formula	space group	system	theory	remark	result
zircon (ZrSiO4)	-	substitutional N impurity at the O site, net spin moment: 0 μB for charge +5, 1 μB for charge +4, metastable defect configuration for charge +4	DFT-HSE06	it has rearranged away from the named sites; the same atoms are lower as another defect; a lower electronic state was found; an unsure charge correction; one vibration describes it poorly; such barriers missed their lab check, and real ones can be far lower	E_b,p (classical, CC diagram, q = +4 before capture) 1.16 eV
zinc blende GaAs	-	substitutional O impurity at the As site next to interstitial H, net spin moment: 1 μB for charge +1, 0 μB for charge 0, metastable defect configuration for charge 0	DFT-HSE06	one charge is never the lowest (negative U); it has rearranged away from the named sites; one vibration describes it poorly; such barriers missed their lab check, and real ones can be far lower	classical e⁻ capture barrier (CCD curve crossing, q_initial = +1) 0.30 eV
rutile TiO2	P42/mnm	Cu on Ti's site, net spin 5 μB at charge +2 and 4 μB at charge +1, in a metastable form at charge +1	DD-r²SCAN	the same atoms are lower as another defect; depends on the cell's size; the host also self-traps holes; from an extrapolated curve; such barriers missed their lab check, and real ones can be far lower	E_b,p (classical, CC diagram, q = +1 before capture) 0.10 eV; Marcus barrier height for hole trapping at the defect with charge +1 0.10 eV
Si-I	-	In at a substitutional site next to Se at a substitutional site, net magnetization 0 μB (q = +1), 1 μB (q = 0)	HISS	from an extrapolated curve; such barriers missed their lab check, and real ones can be far lower	classical e⁻ capture barrier (CCD curve crossing, q_initial = +1) 0.15 eV
β-Ga2O3	-	substitutional Se impurity at the O site, at the O site with 3 Ga neighbors (average distance 1.91 Å), spin moment 0 μB in the +2 charge state and 1 μB in the +1 charge state	DFT-HSE06	a lower electronic state was found; one charge is never the lowest (negative U); one vibration describes it poorly; from an extrapolated curve; such barriers missed their lab check, and real ones can be far lower	classical e⁻ capture barrier (CCD curve crossing, q_initial = +2) 0.00 eV; Marcus barrier for electron capture in charge state +2 0.00 eV
monoclinic ZrO2	-	substitutional Pt impurity at the Zr site, net magnetization 0 μB (q = 0), 1 μB (q = -1)	DFT-r2SCAN	one charge is never the lowest (negative U); from an extrapolated curve; such barriers missed their lab check, and real ones can be far lower	classical e⁻ capture barrier (CCD curve crossing, q_initial = 0) 0.02 eV
C	Fd-3m, #227	Be at a substitutional site next to O at a substitutional site, net magnetization 1 μB (q = +1), 0 μB (q = 0)	DD-r²SCAN	from an extrapolated curve; such barriers missed their lab check, and real ones can be far lower	E_b,p (classical, CC diagram, q = 0 before capture) 0.06 eV
beta-Si3N4	P63/m	Mg on Si's site next to Ti on Si's site, net spin 0 μB at charge 0 and 1 μB at charge -1, in a metastable form at charge -1	DD-r²SCAN	one vibration describes it poorly; the carrier changes its orbital on the way; such barriers missed their lab check, and real ones can be far lower	E_b,p (classical, CC diagram, q = -1 before capture) 0.15 eV